WC gives BaCa4Mg [P4/mmm] a calculated band gap of 0.0 eV.

BEEF-vdW gives La3YLu2Se3S3 [Cm] a mean atomic volume of 24 Å^3/atom.